First-principles data

In2Ga2BAs5 (Cm), (010) surface, 5.9 Å film by r2SCAN meta-GGA -> electron affinity (EA) 4.8 eV
La$_2$O$_3$ (lanthanum oxide) (R$\bar{3}$c), (0001) face, 7.7 Å thick film by HSE06 hybrid DFT -> electron affinity (EA) 0.7 eV; vs observed: La2O3 (P-3m1): electron affinity = 1.9 eV
Cu$_2$HgGeS$_3$Se(010) slab (Cm), 3.9 Å thick film by r2SCAN meta-GGA -> electron affinity (EA) 4.8 eV
RbNaPb$_2$As$_2$(11$\bar{2}$0) slab (P3m1), 4.3 Å thick film by HSE06 hybrid DFT -> electron affinity (EA) 1.9 eV
ZrSn$_2$S$_2$Se$_4$ (Cm), free-standing 2D crystal, layer count 1 by DFT-LDA -> electron affinity (EA) 5.8 eV
K$_2$MgH$_3$F(010) slab (Immm), 10.1 Å thick film by r2SCAN meta-GGA -> electron affinity (EA) 0.6 eV
Cd4ZnTe5 (Cm), (010) surface, 6.8 Å film by r2SCAN meta-GGA -> electron affinity (EA) 3.5 eV
YInSe$_3$(010) slab (P2$_1$/m), 14.5 Å thick film by r2SCAN meta-GGA -> electron affinity (EA) 3.6 eV